Simulation summary

compound & system & method & remark & result \\
\hline
gas-phase reaction Ru(EtCp)(dmpd) + Si(NH2)4 → Ru(EtCp)(NH2) + Si(NH2)3(CH(C(CH2)(CH3))2) & second reactant: a molecular model of an amino group; surface modeled: silicon nitride; dmpd: 2,4-dimethylpentadienyl & PBE0-D3(BJ)//ωB97X-D3(BJ) & not checked against measurements; another of the model's groups binds in the highest saddle, which may lie too low & H(TS) − ΣH(isolated starting reactants) at 298 K for step 2 of 2 on the singlet path 208.1 kJ/mol \\
gas-phase reaction W(NH2)2Cl4 + NH3 → W(NH2)3Cl3 + HCl & - & r2SCAN-D4//ωB97X-D3(BJ) & the same calculation in ωB97M-V missed its lab check on activation energies & H(TS) − ΣH(isolated starting reactants) at 298 K for step 2 of 2 on the singlet path -4.9 kJ/mol \\
the gas-phase ligand exchange TaH3Cp2 + AlH3 → TaH4Cp + AlH2Cp & - & PBE0-D3(BJ)//ωB97X-D3(BJ) & not checked against measurements; part of the path wasn't followed, so the barrier may be higher & H(TS) − ΣH(isolated starting reactants) at 298 K for step 1 of 2 on the singlet path 20.5 kJ/mol \\
the gas-phase silylation IrCl(CO)3 + SiH2Cl2 → Ir(SiHCl2)(CO)3 + HCl & - & CCSD(T)//ωB97X-D3(BJ) & not checked against measurements; its basis overbinds saddles with such heavy atoms, so the barrier is probably too low & H(TS) − ΣH(isolated starting reactants) at 298 K for step 2 of 2 on the singlet path 50.1 kJ/mol \\